ZnMg<sub>2</sub>Sb<sub>6</sub> in I4<sub>1</sub>22 by r2SCAN+rVV10 -> enthalpy of formation -0.14 eV/atom
Nb<sub>2</sub>HfCN<sub>2</sub> in P-3m1 by r²SCAN -> enthalpy of formation -1.25 eV/atom
Pt<sub>2</sub>LaSr<sub>4</sub> in P-1, spin polarization neglected by r²SCAN -> enthalpy of formation -0.68 eV/atom
Co3Pt in I4/mmm by r²SCAN -> enthalpy of formation -0.07 eV/atom
Ti4SiAs3 in P-6m2 by r²SCAN -> enthalpy of formation -0.90 eV/atom
SbAs<sub>9</sub>Cl<sub>26</sub> in P1 by rev-vdW-DF2 -> enthalpy of formation -0.77 eV/atom
IrSnIn<sub>5</sub>Si<sub>2</sub>O<sub>8</sub>S in I4 by r2SCANh -> enthalpy of formation -1.77 eV/atom
ordered Rb<sub>0.125</sub>K<sub>0.875</sub>TaO<sub>3</sub> in Pm-3m by r²SCAN -> enthalpy of formation -2.92 eV/atom
BaAl2Ge2 in I4/mmm by r²SCAN -> enthalpy of formation -0.48 eV/atom
Sr₄Dy₄AgCu₂AuTe₆Se₆ in Pm by r2SCAN+rVV10 -> enthalpy of formation -1.59 eV/atom
In<sub>7</sub>AuBa<sub>6</sub>O<sub>16</sub> in I-42d by r²SCAN -> enthalpy of formation -2.11 eV/atom
MgCu<sub>2</sub>K<sub>3</sub>F<sub>9</sub> in P4/nbm by r²SCAN -> enthalpy of formation -2.78 eV/atom